We ran QSGW with the vertex on luzonite Ga3AlAs4 in P-43m and found that its band gap by QSGW with the vertex is 1.86 eV and its least direct gap by QSGW with the vertex is 1.86 eV. Measurements on Ga0.75Al0.25As (alloy, F-43m) find a band gap of 1.81 eV (film, 300 K, direct, reflectivity).

We ran r2SCANh on Ag7CuGa8Se8S8 in P1 and found that its magnetic moment is 0.0 μB per atom.

When the (150) surface of Hf2AgN in Cmcm is calculated with r²SCAN, the work function is 3.5 eV.

We ran r2SCAN+rVV10 on the (21-30) surface of wurtzite InN in P63mc and found that its surface energy is 1.7 J/m².